Calculated properties

Crystal & Symmetry & Case & Method & Remark & Result \\
\hline
bare, unpassivated (101) surface of the anatase polymorph of TiO2 & - & Si atom (bonded to H and 3 N) of intact adsorbed SiH(NMe2)3, coverage 0.86 per nm² & PBEsol ΔSCF on r²SCAN+rVV10 geometries & not checked against measurements; at best metastable, as a reacted form is lower & Si 2p3/2 core-electron binding-energy shift relative to Si with H and 3 N neighbours in gas-phase SiH(NMe2)3 1.03 eV \\
the reaction 5 TiCpCl3(g) + 7 SiH3N(CH3)2(g) → Ti5Si3(s) + 4 cyclo[CH(SiH3)CHCHCHCH](g) + CpH(g) + 7 CH3NCH2(g) + 15 HCl(g) & - & - & CCSD(T) with measured sublimation enthalpies and rev-vdW-DF2's formation energy of the solid & - & ΔH(298 K) of reaction 25.35 eV \\
intermetallic Ni3Al & No. 221 & L12 structure, in shear on (111) along [11-2], other stresses relaxed & DFT-PBEsol & past the first instability in PBEsol & ρv² of the slowest elastic wave under 14% shear strain 14.2 GPa \\
amorphous In2O3 & - & O atom (bonded to 4 In; 2.91 Å from the defect) at interstitial H (charge -1; as a hydroxyl; nearest metals In at 2.6 Å, In at 2.7 Å, In at 2.7 Å, In at 2.8 Å and In at 2.9 Å) & LAK on r²SCAN geometries & such values missed their lab check; a learned potential made the glass; it may ionize in a larger cell; metals trap two of the electrons, and in HSE06 such forms are almost never as stable as charge +1; includes a lasting rearrangement of the glass & NQCC C_Q for ¹⁷O -2.66 MHz \\
beta-Si3N4 & - & hafnium–magnesium complex (Hf_{Si}–Mg_{Si}), charge -2, atom: Mg with 4 N at 1.92 to 1.98 Å, part of the defect & r²SCAN ΔSCF & such values missed their lab check, which had only other elements; the frozen core may make Mg's shifts 10 to 20% too large & Mg 2p binding energy minus that of magnesium substituting for silicon in charge state -2 0.12 eV; initial-state term of ΔEB(Mg 2p) (reference: Mg on the Si site, defect charge -2) 0.20 eV; final-state component of the Mg 2p CLS (vs. Mg_Si with q = -2) -0.08 eV \\
Ir(CH2CHCH2)(ads) → Ir(ads) + CH2CHCH2(ads) on Ir(100) & - & - & r²SCAN+rVV10//rev-vdW-DF2 & the same calculation in rev-vdW-DF2 missed its lab check; an earlier saddle may be higher & reaction barrier measured from the adsorbed reactant 0.46 eV \\
reaction HfH(Cp)* → Hf(Cp)* + H* on Hf/N-terminated HfN(100) & - & - & rev-vdW-DF2 & this method missed its lab check & reaction barrier measured from the adsorbed reactant 1.24 eV \\
elementary step MoO2I* → MoOI* + O* on O-covered Mo(110) with 6.2 preadsorbed O atoms per nm² & - & 1.12 nm² cell & harmonic transition-state theory on rev-vdW-DF2 & this method missed its lab check on clean surfaces' barriers; the layer rearranges into a higher form than its reference, and a lower one may exist & lg(k_fwd/s⁻¹) at 200 °C 8.0; lg(k_fwd/s⁻¹) at 300 °C 8.9; lg(k_fwd/s⁻¹) at 400 °C 9.5 \\
rhombohedral LiNbO3 & No. 161 & palladium-on-lithium substitution (Pd_{Li}) & DFT-HSE06 & this charge state isn't settled & shortest Pd–O separation, defect charge +5 1.94 Å; Pd displacement from the ideal lattice site, charge state +5 0.31 Å; shortest Pd–O separation, defect charge +4 1.94 Å; Pd displacement from the ideal lattice site, charge state +4 0.27 Å; shortest Pd–O separation, defect charge +3 1.97 Å; Pd displacement from the ideal lattice site, charge state +3 0.25 Å \\
beta-Ga2O3 & - & carbon–lithium complex (C_{O}–Li_{i}), charge 0, spin 1/2, on the O site with 4 Ga at a mean 2.01 Å, about C1 symmetry, nucleus: Ga with 5 O at 1.95 to 2.17 Å and 1 C at 2.05 Å, 2.05 Å from the atom with the most spin & DD-PBE0 on HSE06 geometries & this charge is never the stable one; the isotropic part lacks core polarization & Fermi contact term for ⁶⁹Ga 74.6 MHz; anisotropic part (A∥ − a_iso)/2 of the ⁶⁹Ga hyperfine interaction 11.0 MHz \\
clean RuAl(110) & - & ordered monolayer of the phosphonic acid C4H11O3P (R-PO(OH)2 → RPO3* + H2, R = butyl), 3.19 molecules per nm², 2 per cell & BEEF-vdW on rev-vdW-DF2 geometries & this kind of calculation missed its lab check; r2SCAN+rVV10's magnetism here may be an artefact; such changes were mostly too negative; the molecules pull a cation off the surface, and may etch it & overlayer-induced change in work function ΔW -1.29 eV \\
monoclinic HfO2 & No. 14 & scandium–hydrogen complex (Sc_{Hf}–H_{i}), charge -1, spin 1/2, about C1 symmetry, nucleus: Sc with 7 O at 2.10 to 2.23 Å and 1 H at 2.38 Å, part of the defect, 4.14 Å from the atom with the most spin & DFT-HSE06 & transition-metal guests' couplings missed their lab check; this charge is never the stable one & a_iso(⁴⁵Sc) -0.41 MHz; ⁴⁵Sc dipolar hyperfine coupling constant T (A∥ = a_iso + 2T) -0.64 MHz \\
gaseous V(OMe)4 & - & name: tetramethoxovanadium & G0W0@ωB97X-D3(BJ)//ωB97X-D3(BJ) & not checked against measurements & ionisation energy of occupied level 1, counted from the highest, degenerate levels grouped 8.0 eV; ionisation energy of occupied level 2, counted from the highest, degenerate levels grouped 10.2 eV; ionisation energy of occupied level 3, counted from the highest, degenerate levels grouped 10.7 eV; ionisation energy of occupied level 4, counted from the highest, degenerate levels grouped 11.2 eV; ionisation energy of occupied level 5, counted from the highest, degenerate levels grouped 11.5 eV; ionisation energy of occupied level 6, counted from the highest, degenerate levels grouped 11.7 eV \\
alpha-cristobalite SiO2 (101) surface carrying 4.9 × 10¹⁴ single silanols/cm² & - & band of the O-H stretch of OH bonded to Hf (the 2nd highest in wavenumber of 3 such; one mode per cell) at the reacting site after the step O-HfCl(OH)2* + H2O → O-Hf(OH)3* + HCl (earlier: HfCl4 binds at O-H and loses Cl as HCl, then H2O replaces the grafted group's Cl with OH, releasing HCl (twice)), 1.6 nm² cell & DFT-PBEsol & not checked against measurements; the product may have lower forms; rough, from few k-points & sum of the two in-plane components of the infrared intensity per cell 140 km/mol \\
amorphous Al2O3 between Mo(110) electrodes & - & mean line of the regular Al atoms 3 to 5.5 Å from the metal in the amorphous Al2O3 in a stack & LAK ΔSCF on r²SCAN geometries & one small model of the interface; the stack has a lower, rebuilt form; the oxide's binding energies are probably too high & Al 2p BE (vs. EF, calibrated to one measured line) 75.28 eV \\
tetragonal GeO2 & - & vacancy-assisted diffusion of substitutional niobium on germanium sites, path: the lowest for long-range travel along one line, charge -3 & DFT-r2SCAN & a rival form or path lies close; not checked against measurements & diffusion barrier at -1.5% volume change under isotropic (hydrostatic) strain 4.420 eV; diffusion barrier at +1.5% volume change under isotropic (hydrostatic) strain 4.072 eV; diffusion barrier at -2% equibiaxial strain in the (001) plane 4.530 eV; diffusion barrier at +2% equibiaxial strain in the (001) plane 3.868 eV; minimum hopping barrier among orientations at ε = -1% under uniaxial stress σ ∥ [100] 4.285 eV; minimum hopping barrier among orientations at ε = +1% under uniaxial stress σ ∥ [100] 4.192 eV \\
clean W(110) & - & Nb atom (in Cl2Nb; bonded to 2 Cl, and to 4 W of the surface) of reacted NbCl5 (split into Cl2Nb (on W) and 3 × Cl (on W)), coverage 0.88 per nm² & r²SCAN+rVV10 & other products may be lower & minimum Nb–Cl bond length 2.39 Å; longest Nb-Cl bond distance 2.42 Å; shortest adsorbate–surface Nb–W distance 2.61 Å; d_max(Nb–W) to the surface 2.99 Å; height above the topmost non-hydrogen atom of the adsorbate-free surface 2.1 Å \\
magnesium- and titanium-codoped wurtzite GaN, with 16.7% and 16.7% of cation sites occupied, respectively & - & (0001) film at 0% biaxial strain, one quasi-random Ga32Mg8Ti8N48 cell, lowest unconstrained path found for polarization reversal in 48 formula units & HSE06 on r²SCAN+rVV10 geometries & not checked against measurements & activation barrier for ferroelectric switching 89.2 meV per formula unit \\
amorphous 3:2:1 indium-gallium-zinc oxide & - & Zn atom (bonded to 4 O; 3.68 Å from the defect) at interstitial H (charge -1; as a hydroxyl; nearest metals In at 2.6 Å, Ga at 2.6 Å, In at 2.6 Å, In at 2.6 Å and Ga at 2.9 Å) & DFT-r2SCAN & not checked against measurements; a learned potential made the glass; it may ionize in a larger cell; metals trap two of the electrons, and in HSE06 such forms are almost never as stable as charge +1; without the cell's charged background, about 0.2 eV higher per unit of positive charge; with the core hole its sign may differ & initial-state chemical shift of the Zn 1s binding energy from its mean in the defect-free film 0.33 eV; initial-state Zn 1s core-level shift (CLS) from the same atom's binding energy in the pristine structure 0.03 eV \\
ordered Hf0.5Zr0.5O2 & No. 7 & scandium–tantalum complex (Sc_{Hf}–Ta_{Hf}), polar orthorhombic phase, Hf and Zr in alternate (001) planes, charge -1, spin 1/2, about C1 symmetry, nucleus: O with 1 Ta at 2.05 Å, 2 Zr at 2.10 to 2.20 Å and 1 Sc at 2.39 Å, 2.05 Å from the atom with the most spin & DD-PBE0 on HSE06 geometries & - & ¹⁷O isotropic hyperfine coupling constant 2.54 MHz; anisotropic ¹⁷O hyperfine coupling constant b (A∥ = a + 2b) -2.54 MHz; ¹⁷O CQ -1.32 MHz; Voronoi spin population of the atom 0.024 electrons \\
monoclinic ZrO2 & - & platinum-on-zirconium substitution (Pt_{Zr}), charge -1, spin 1/2, about C1 symmetry, nucleus: O with 2 Zr at 1.99 to 2.07 Å and 1 Pt at 2.28 Å, 2.28 Å from the atom with the most spin & DFT-HSE06 & this charge is never the stable one & ¹⁷O isotropic hyperfine coupling constant -111 MHz; anisotropic ¹⁷O hyperfine coupling constant b (A∥ = a + 2b) -18.3 MHz; ¹⁷O CQ -3.02 MHz; quadrupole asymmetry parameter 0.23; Voronoi spin population of the atom 0.123 electrons; s contribution to the site's PAW-sphere spin magnetisation 0.013 electrons \\
zinc-blende BP & - & carbon interstitial (C_{i}), neutral & HSE06 (partly with r²SCAN force constants) + T-matrix & not checked against measurements; from a small supercell, whose images affect the defect strongly & lowest resonant phonon-scattering frequency, sharp or broad, from the scattering phase shifts 4.4 THz \\
amorphous In-Ga-Zn oxide (In:Ga:Zn = 1:3:2) & - & O atom (neighbours Ga at 1.85 Å (which has 4 O), Ga at 1.87 Å (4 O), In at 2.13 Å (5 O)), defect-free, quenched sample 7, 1 eV broadening, energy scale calibrated to ZnO's measured peak & r²SCAN with a full core hole & not checked against measurements; a learned potential made the glass & σ_peak (O K-edge absorption, 1st of 5 peaks) 1.03 Mb; σ_peak (O K-edge, 2nd of 5 peaks) 1.05 Mb; maximum cross-section of the 3rd of 5 peaks in the O K-edge absorption spectrum 1.06 Mb; O K-edge XAS intensity at the top of peak 4 of 5 (as a cross section) 0.53 Mb; O K-edge XAS intensity at the top of peak 5 of 5 (as a cross section) 0.43 Mb \\
interstitial F in a-InGaZnO4 at a reduced density of 5.24 g/cm³ & - & mean over sites & HISS + transition-state theory with r²SCAN prefactors & a learned potential made the glass; not checked against measurements; a lower hop is often missed; one hop doesn't show how mobile it is & lg of the lowest-barrier F migration-hop rate in s⁻¹, charge -1, at 100 °C -0.8; lg of the lowest-barrier F migration-hop rate in s⁻¹, charge -1, at 250 °C 3.0; lg of the lowest-barrier F migration-hop rate in s⁻¹, charge -1, at 400 °C 5.2 \\